Calculated properties

- Si dangling bond with mixed Ge/O/Si backbonding near the interface of a HfO<sub>2</sub>/SiO<sub>2</sub> stack on Si<sub>0.5</sub>Ge<sub>0.5</sub>(001) pseudomorphic to Si, 0.7 Å into the Si0.5Ge0.5 from interface 1, the upper (001) face of Si0.5Ge0.5 against SiO2, total charge 0, reaction: among the atoms of Si• + H2S, a step that breaks Ge-Si, Hf-S and S-H and forms Si-H and Si-S: r2SCAN+rVV10 (remark: one path at one site in one model; not checked against measurements) energy of the initial state relative to the neutral dangling bond alone and H2S in the gas -1.33 eV, energy of the final state relative to the neutral dangling bond alone and H2S in the gas -1.27 eV